DFT results

[r2SCAN meta-GGA] tetragonal CaMgSn [#129]: rms displacement of Ca along c at 298 K = 0.107 Å, rms thermal displacement of Ca atoms normal to the c axis at 298 K = 0.117 Å, rms displacement of Mg along c at 298 K = 0.107 Å, rms thermal displacement of Mg atoms normal to the c axis at 298 K = 0.103 Å, rms displacement of Sn along c at 298 K = 0.096 Å, rms thermal displacement of Sn atoms normal to the c axis at 298 K = 0.095 Å
[r2SCAN meta-GGA] ZnSO4·H2O [C2/c]: u_rms(S) along a at 298 K = 0.074 Å, rms vibrational amplitude of S in the b direction at 298 K = 0.083 Å, rms displacement of S along c at 298 K = 0.083 Å, u_rms(O) along a at 298 K = 0.095 Å, rms vibrational amplitude of O in the b direction at 298 K = 0.115 Å, rms displacement of O along c at 298 K = 0.114 Å
[r2SCAN meta-GGA] hexagonal Cs3Mo2O6F3 [#194]: rms displacement of F along c at 298 K = 0.134 Å, rms thermal displacement of F atoms normal to the c axis at 298 K = 0.135 Å
[r2SCAN meta-GGA] orthorhombic EuB4O7 [#31]: u_rms(O) along a at 298 K = 0.061 Å, rms vibrational amplitude of O in the b direction at 298 K = 0.064 Å, rms displacement of O along c at 298 K = 0.062 Å
[r²SCAN+U] tetragonal MnZr(AsO4)2 [#119]: rms displacement of Mn along c at 298 K = 0.076 Å, rms thermal displacement of Mn atoms normal to the c axis at 298 K = 0.078 Å, rms displacement of Zr along c at 298 K = 0.055 Å, rms thermal displacement of Zr atoms normal to the c axis at 298 K = 0.062 Å, rms displacement of As along c at 298 K = 0.053 Å, rms thermal displacement of As atoms normal to the c axis at 298 K = 0.066 Å
[r²SCAN+rVV10] Mg2CdSeS2 [Cmc21]: u_rms(Se) along a at 298 K = 0.109 Å, rms vibrational amplitude of Se in the b direction at 298 K = 0.116 Å, rms displacement of Se along c at 298 K = 0.125 Å, u_rms(S) along a at 298 K = 0.113 Å, rms vibrational amplitude of S in the b direction at 298 K = 0.110 Å, rms displacement of S along c at 298 K = 0.115 Å
[r2SCAN meta-GGA] orthorhombic La2ScSbO7 [#74]: u_rms(La) along a at 298 K = 0.074 Å, rms vibrational amplitude of La in the b direction at 298 K = 0.075 Å, rms displacement of La along c at 298 K = 0.076 Å, u_rms(Sc) along a at 298 K = 0.067 Å, rms vibrational amplitude of Sc in the b direction at 298 K = 0.064 Å, rms displacement of Sc along c at 298 K = 0.063 Å
[r²SCAN+rVV10] rhombohedral CrHf3Se8 [#166]: rms displacement of Cr along c at 298 K = 0.121 Å, rms thermal displacement of Cr atoms normal to the c axis at 298 K = 0.095 Å, rms displacement of Hf along c at 298 K = 0.135 Å, rms thermal displacement of Hf atoms normal to the c axis at 298 K = 0.091 Å, rms displacement of Se along c at 298 K = 0.116 Å, rms thermal displacement of Se atoms normal to the c axis at 298 K = 0.099 Å
[r2SCAN meta-GGA] tetragonal LaAgOSe [#129]: rms displacement of Se along c at 298 K = 0.096 Å, rms thermal displacement of Se atoms normal to the c axis at 298 K = 0.100 Å
[r2SCAN meta-GGA] orthorhombic SrAlON [#29]: u_rms(Sr) along a at 298 K = 0.123 Å, rms vibrational amplitude of Sr in the b direction at 298 K = 0.084 Å, rms displacement of Sr along c at 298 K = 0.091 Å, u_rms(Al) along a at 298 K = 0.066 Å, rms vibrational amplitude of Al in the b direction at 298 K = 0.072 Å, rms displacement of Al along c at 298 K = 0.062 Å
[r²SCAN+rVV10] monoclinic Mg(BF4)2 [#12]: u_rms(Mg) along a at 298 K = 0.090 Å, rms vibrational amplitude of Mg in the b direction at 298 K = 0.089 Å, rms displacement of Mg along c at 298 K = 0.125 Å, u_rms(B) along a at 298 K = 0.098 Å, rms vibrational amplitude of B in the b direction at 298 K = 0.106 Å, rms displacement of B along c at 298 K = 0.115 Å
[r²SCAN+U] Ba2CoGe2O7 [P-421m]: rms displacement of Ba along c at 298 K = 0.092 Å, rms thermal displacement of Ba atoms normal to the c axis at 298 K = 0.096 Å, rms displacement of Co along c at 298 K = 0.096 Å, rms thermal displacement of Co atoms normal to the c axis at 298 K = 0.082 Å, rms displacement of Ge along c at 298 K = 0.075 Å, rms thermal displacement of Ge atoms normal to the c axis at 298 K = 0.080 Å
[r²SCAN+U] tetragonal AlVAsO6 [#102]: rms displacement of Al along c at 298 K = 0.051 Å, rms thermal displacement of Al atoms normal to the c axis at 298 K = 0.058 Å, rms displacement of V along c at 298 K = 0.047 Å, rms thermal displacement of V atoms normal to the c axis at 298 K = 0.054 Å, rms displacement of As along c at 298 K = 0.045 Å, rms thermal displacement of As atoms normal to the c axis at 298 K = 0.049 Å
[r²SCAN+U+rVV10] Tl2MnF5·H2O [Cmcm]: u_rms(F) along a at 298 K = 0.168 Å, rms vibrational amplitude of F in the b direction at 298 K = 0.164 Å, rms displacement of F along c at 298 K = 0.138 Å
[r2SCAN meta-GGA] orthorhombic LaZnInS3 [#62]: u_rms(La) along a at 298 K = 0.103 Å, rms vibrational amplitude of La in the b direction at 298 K = 0.085 Å, rms displacement of La along c at 298 K = 0.102 Å, u_rms(Zn) along a at 298 K = 0.101 Å, rms vibrational amplitude of Zn in the b direction at 298 K = 0.126 Å, rms displacement of Zn along c at 298 K = 0.127 Å
[r2SCAN meta-GGA] LuCuO2 [P63/mmc]: rms displacement of Lu along c at 298 K = 0.105 Å, rms thermal displacement of Lu atoms normal to the c axis at 298 K = 0.065 Å, rms displacement of Cu along c at 298 K = 0.072 Å, rms thermal displacement of Cu atoms normal to the c axis at 298 K = 0.132 Å, rms displacement of O along c at 298 K = 0.076 Å, rms thermal displacement of O atoms normal to the c axis at 298 K = 0.086 Å
[r²SCAN+U] monoclinic Mn2(PO4)F [#15]: u_rms(Mn) along a at 298 K = 0.089 Å, rms vibrational amplitude of Mn in the b direction at 298 K = 0.095 Å, rms displacement of Mn along c at 298 K = 0.085 Å, u_rms(P) along a at 298 K = 0.073 Å, rms vibrational amplitude of P in the b direction at 298 K = 0.069 Å, rms displacement of P along c at 298 K = 0.071 Å
[r2SCAN meta-GGA] orthorhombic Zn2SiO5 [#44]: u_rms(O) along a at 298 K = 0.103 Å, rms vibrational amplitude of O in the b direction at 298 K = 0.108 Å, rms displacement of O along c at 298 K = 0.106 Å
[r2SCAN meta-GGA] rhombohedral CaSnS3 [#148]: rms displacement of Ca along c at 298 K = 0.112 Å, rms thermal displacement of Ca atoms normal to the c axis at 298 K = 0.106 Å, rms displacement of Sn along c at 298 K = 0.100 Å, rms thermal displacement of Sn atoms normal to the c axis at 298 K = 0.089 Å, rms displacement of S along c at 298 K = 0.106 Å, rms thermal displacement of S atoms normal to the c axis at 298 K = 0.103 Å
[r²SCAN+rVV10] TeSe2 [C2]: u_rms(Te) along a at 298 K = 0.141 Å, rms vibrational amplitude of Te in the b direction at 298 K = 0.138 Å, rms displacement of Te along c at 298 K = 0.119 Å, u_rms(Se) along a at 298 K = 0.158 Å, rms vibrational amplitude of Se in the b direction at 298 K = 0.141 Å, rms displacement of Se along c at 298 K = 0.120 Å
[r²SCAN+U] monoclinic Ca2FeNbO6 [#14]: u_rms(Ca) along a at 298 K = 0.082 Å, rms vibrational amplitude of Ca in the b direction at 298 K = 0.081 Å, rms displacement of Ca along c at 298 K = 0.085 Å, u_rms(Fe) along a at 298 K = 0.065 Å, rms vibrational amplitude of Fe in the b direction at 298 K = 0.064 Å, rms displacement of Fe along c at 298 K = 0.063 Å
[r²SCAN+U] Ni2PdF8 [C2/m]: u_rms(Ni) along a at 298 K = 0.081 Å, rms vibrational amplitude of Ni in the b direction at 298 K = 0.079 Å, rms displacement of Ni along c at 298 K = 0.080 Å, u_rms(Pd) along a at 298 K = 0.074 Å, rms vibrational amplitude of Pd in the b direction at 298 K = 0.065 Å, rms displacement of Pd along c at 298 K = 0.079 Å
[r²SCAN+rVV10] AgMg2InTe4 [I-42m]: rms displacement of Te along c at 298 K = 0.136 Å, rms thermal displacement of Te atoms normal to the c axis at 298 K = 0.133 Å
[r2SCAN meta-GGA] monoclinic Mg3SeS2 [#9]: u_rms(Mg) along a at 298 K = 0.114 Å, rms vibrational amplitude of Mg in the b direction at 298 K = 0.114 Å, rms displacement of Mg along c at 298 K = 0.117 Å, u_rms(Se) along a at 298 K = 0.108 Å, rms vibrational amplitude of Se in the b direction at 298 K = 0.108 Å, rms displacement of Se along c at 298 K = 0.112 Å
[r2SCAN meta-GGA] CaTi(BO3)2 [R-3]: rms displacement of O along c at 298 K = 0.095 Å, rms thermal displacement of O atoms normal to the c axis at 298 K = 0.076 Å
[r2SCAN meta-GGA] hexagonal HoCo3B2 [#191]: rms displacement of Ho along c at 298 K = 0.053 Å, rms thermal displacement of Ho atoms normal to the c axis at 298 K = 0.070 Å, rms displacement of Co along c at 298 K = 0.066 Å, rms thermal displacement of Co atoms normal to the c axis at 298 K = 0.054 Å, rms displacement of B along c at 298 K = 0.064 Å, rms thermal displacement of B atoms normal to the c axis at 298 K = 0.072 Å
[r2SCAN meta-GGA] Sc6SeO12 [R-3]: rms displacement of Sc along c at 298 K = 0.064 Å, rms thermal displacement of Sc atoms normal to the c axis at 298 K = 0.066 Å, rms displacement of Se along c at 298 K = 0.051 Å, rms thermal displacement of Se atoms normal to the c axis at 298 K = 0.050 Å, rms displacement of O along c at 298 K = 0.070 Å, rms thermal displacement of O atoms normal to the c axis at 298 K = 0.073 Å
[r2SCAN meta-GGA] Sr(SCN)2 [C2/c]: u_rms(N) along a at 298 K = 0.161 Å, rms vibrational amplitude of N in the b direction at 298 K = 0.128 Å, rms displacement of N along c at 298 K = 0.135 Å, u_rms(S) along a at 298 K = 0.135 Å, rms vibrational amplitude of S in the b direction at 298 K = 0.139 Å, rms displacement of S along c at 298 K = 0.212 Å
[r2SCAN meta-GGA] ZrTiN [Pmmn]: u_rms(N) along a at 298 K = 0.063 Å, rms vibrational amplitude of N in the b direction at 298 K = 0.058 Å, rms displacement of N along c at 298 K = 0.072 Å
[r2SCAN meta-GGA] CdO [P3m1]: rms displacement of Cd along c at 298 K = 0.136 Å, rms thermal displacement of Cd atoms normal to the c axis at 298 K = 0.125 Å, rms displacement of O along c at 298 K = 0.133 Å, rms thermal displacement of O atoms normal to the c axis at 298 K = 0.123 Å
[r2SCAN meta-GGA] monoclinic KAsOF4 [#14]: u_rms(O) along a at 298 K = 0.143 Å, rms vibrational amplitude of O in the b direction at 298 K = 0.144 Å, rms displacement of O along c at 298 K = 0.130 Å, u_rms(F) along a at 298 K = 0.191 Å, rms vibrational amplitude of F in the b direction at 298 K = 0.169 Å, rms displacement of F along c at 298 K = 0.150 Å
[r2SCAN meta-GGA] rhombohedral Pa6NpN12 [#148]: rms displacement of Pa along c at 298 K = 0.052 Å, rms thermal displacement of Pa atoms normal to the c axis at 298 K = 0.052 Å, rms displacement of Np along c at 298 K = 0.050 Å, rms thermal displacement of Np atoms normal to the c axis at 298 K = 0.046 Å, rms displacement of N along c at 298 K = 0.073 Å, rms thermal displacement of N atoms normal to the c axis at 298 K = 0.075 Å